Calculated properties

| crystal | space group | case | theory | remark | formation energy [eV] |
|---|---|---|---|---|---|
| rhombohedral Mg$_2$CdZn$_4$O$_7$ | R3m, No. 160 | V$_{\mathrm{O}}^{0}$ (site 2 of 7), 42-atom supercell, referenced to the pure elements | r2SCAN+D3(BJ)-ATM | - | 4.22 |
| Nb2Rh9Zn | P4/mmm | neutral Nb-on-Zn antisite, 48-atom cell, from the pure elements | PBEsol | - | -1.70 |
| tetragonal Sr$_2$CaPt$_4$Ga$_3$ | P$\bar{4}$m2, No. 115 | V$_{\mathrm{Pt}}^{0}$ (site 1 of 3), 30-atom supercell, referenced to the pure elements | r2SCAN | - | 1.61 |
| orthorhombic CaZnO$_2$ | Pnma, No. 62 | V$_{\mathrm{O}}^{0}$ (6-fold site), 32-atom supercell, referenced to the pure elements | PBEsol | - | 4.76 |
| orthorhombic ScInN$_2$ | Pmmm, No. 47 | V$_{\mathrm{In}}^{0}$ (site 1 of 2), 24-atom supercell, referenced to the pure elements | LDA | doubtful: it includes the strain energy of another functional's geometry | 4.81 |
| tetragonal Ge$_5$Si$_3$ | P$\bar{4}$m2, No. 115 | V$_{\mathrm{Si}}^{0}$ (next to 2 Ge and 2 Si), Ge-rich environment, 32 atoms per supercell | PBEsol | - | 2.73 |
| tetragonal ZnAs$_2$ (zinc diarsenide) | I4$_1$22, No. 98 | As$_{\mathrm{i}}^{0}$, As-rich environment, 24 atoms per supercell | PBEsol | - | 1.83 |
| trigonal Zn$_8$SeTe$_7$ | P3m1, No. 156 | H$_{\mathrm{i}}^{0}$, 48-atom supercell, referenced to the pure elements | LDA | doubtful: it includes the strain energy of another functional's geometry | 1.58 |
| monoclinic NaSr$_2$RuO$_6$ | P2$_1$/c, No. 14 | Ru$_{\mathrm{Na}}^{0}$, 40-atom supercell, referenced to the pure elements | HSE06 | doubtful: it includes the strain energy of another functional's geometry | -3.59 |
| hexagonal Ni$_2$Mo$_3$O$_8$ | P6$_3$mc, No. 186 | V$_{\mathrm{Mo}}^{0}$, 26-atom supercell, referenced to the pure elements | r2SCAN+rVV10 | - | 4.77 |
| monoclinic InAl$_2$Sb$_3$ | Pm, No. 6 | Sb$_{\mathrm{In}}^{0}$ (site 2 of 2), 48-atom supercell, referenced to the pure elements | r2SCAN | - | 1.80 |
| NaIn3 | Pm-3m | neutral O interstitial, 32-atom cell, In-rich | r2SCAN+D3(BJ)-ATM | - | -2.27 |
| monoclinic In$_4$AsSb$_3$ | Pm, No. 6 | V$_{\mathrm{Sb}}^{0}$ (site 3 of 3), 32-atom supercell, referenced to the pure elements | vdW-DF-cx | doubtful: it includes the strain energy of another functional's geometry | 1.67 |
| monoclinic Ta$_6$CoC$_3$S$_6$ | C2/m, No. 12 | V$_{\mathrm{Ta}}^{0}$ (6-fold site), 32-atom supercell, referenced to the pure elements | HSE06 | doubtful: it includes the strain energy of another functional's geometry | 5.04 |
| tetragonal KBrF$_4$ (potassium tetrafluorobromate(III)) | I4/mcm, No. 140 | F$_{\mathrm{i}}^{0}$, 24-atom supercell, referenced to the pure elements | r2SCAN | - | 0.27 |
| trigonal PtSeTe | P3m1, No. 156 | V$_{\mathrm{Te}}^{0}$, 27-atom supercell, referenced to the pure elements | PET-MAD-S 1.6 (machine-learned potential) | doubtful: it includes the strain energy of another functional's geometry | 2.12 |
| cubic TiCoNiZn | F$\bar{4}$3m, No. 216 | Ti$_{\mathrm{Co}}^{0}$, 32-atom supercell, referenced to the pure elements | r2SCAN | doubtful | -0.76 |
| monoclinic K$_2$Li$_2$PbO$_4$ | C2/m, No. 12 | K$_{\mathrm{i}}^{0}$, 27-atom supercell, referenced to the pure elements | LDA | doubtful: it includes the strain energy of another functional's geometry | 0.88 |
| tetragonal UFeGa$_5$ | P4/mmm, No. 123 | V$_{\mathrm{Ga}}^{0}$ (12-fold site), 28-atom supercell, referenced to the pure elements | vdW-DF2 | doubtful: it includes the strain energy of another functional's geometry | 0.76 |
| cubic Sc$_3$SiC | Pm$\bar{3}$m, No. 221 | Si$_{\mathrm{C}}^{0}$, 35-atom supercell, referenced to the pure elements | HSE06 | doubtful: it includes the strain energy of another functional's geometry | 4.09 |
| orthorhombic CaLaCuTe$_3$ | Cmcm, No. 63 | Cu$_{\mathrm{i}}^{0}$, 36-atom supercell, referenced to the pure elements | r2SCAN | - | 1.32 |
| tetragonal RbLiZnSe$_2$ | I$\bar{4}$m2, No. 119 | V$_{\mathrm{Zn}}^{0}$, 25-atom supercell, referenced to the pure elements | PBEsol+D3(BJ) | doubtful: it includes the strain energy of another functional's geometry | 3.32 |
| Pd6Ge2S | P31m | neutral Pd vacancy (4-fold site), 27-atom cell, from the pure elements | PBEsol | - | 0.85 |
| cubic CuSbF$_6$ (cuprous hexafluoroantimonate) | Fm$\bar{3}$m, No. 225 | Cu$_{\mathrm{Sb}}^{0}$, 32-atom supercell, referenced to the pure elements | SevenNet-l3i5 (machine-learned potential) | - | 4.79 |
| monoclinic Mg$_7$ZnO$_8$ | Cm, No. 8 | V$_{\mathrm{O}}^{0}$ (site 2 of 8), 32-atom supercell, referenced to the pure elements | vdW-DF-cx | doubtful: it includes the strain energy of another functional's geometry | 5.59 |
| triclinic Ca$_3$MgPd$_8$ | P1, No. 1 | V$_{\mathrm{Ca}}^{0}$ (next to 4 Ca and 12 Pd), 36-atom supercell, referenced to the pure elements | PBEsol | - | 2.58 |
| monoclinic Ti$_2$PtPdGe$_2$ | Pm, No. 6 | V$_{\mathrm{Ge}}^{0}$ (site 6 of 8), 48-atom supercell, referenced to the pure elements | HSE06 | doubtful: it includes the strain energy of another functional's geometry | 4.35 |
| rhombohedral BaCu$_2$In | R$\bar{3}$m, No. 166 | O$_{\mathrm{i}}^{0}$, 32-atom supercell, referenced to the pure elements | r2SCAN | - | -3.92 |
| Ga4Al4N7As | Cm | neutral Ga vacancy (site 1 of 4), 32-atom cell, from the pure elements | r2SCAN | doubtful: a missing or small moment may come from starting with too little spin, or none | 0.32 |
| monoclinic MgC$_2$O$_4$ (anhydrous magnesium oxalate) | P2$_1$/c, No. 14 | V$_{\mathrm{O}}^{0}$ (2-fold site), 28-atom supercell, referenced to the pure elements | revTPSS | doubtful: it includes the strain energy of another functional's geometry | 4.60 |
| triclinic Y$_6$As$_2$Sb$_3$Bi | P$\bar{1}$, No. 2 | V$_{\mathrm{Y}}^{0}$ (next to 2 As, 1 Bi and 3 Sb), 36-atom supercell, referenced to the pure elements | SevenNet-l3i5 (machine-learned potential) | - | 3.83 |
| tetragonal BaSrW$_2$O$_8$ | I$\bar{4}$m2, No. 119 | V$_{\mathrm{O}}^{0}$ (site 2 of 2), 36-atom supercell, referenced to the pure elements | PBEsol | - | 5.19 |